Computed values

formula & system & functional & remark & site spin magnetisation (Voronoi-cell integration) [electrons] \\
\hline
Si & Nb at an interstitial site, charge +1, spin 1, about C3v symmetry, nucleus: Si with 4 Si at 2.35 to 2.36 Å, 5.95 Å from the atom with the most spin, mean of 6 alike & r2SCAN on HSE06 geometries & sensitive to the k-mesh & 0.009 \\